Computed values

AlCuN$_{3}$P (space group No. 9)
functional: r²SCANh
enthalpy of formation: -0.75 eV atom⁻¹

AgBr$_{3}$Ge (space group No. 161)
functional: vdW-DF-cx
density: 5.13 g cm⁻³
decomposition energy (negative if stable): 33 meV per atom

B$_{2}$SSi$_{5}$ (space group No. 121)
functional: DFT (PBE)
theoretical bandgap: 0.00 eV

NaO$_{2}$Ru (space group No. 12)
functional: r²SCAN+rVV10
net magnetic moment μ: 0.25 μB per atom